Calculations on ZrFeRhGa (space group F-43m) (+1.5% biaxial strain in the (001) plane, other dimensions held) with MACE-MPA-0 (machine-learned potential) yield a lowest zone-center optical phonon frequency (negative if imaginary) of 143.0 cm-1.
Calculations on MgNi (space group P4/mmm, no. 123) with LDA yield a lowest zone-center optical phonon frequency (negative if imaginary) of 282.7 cm-1.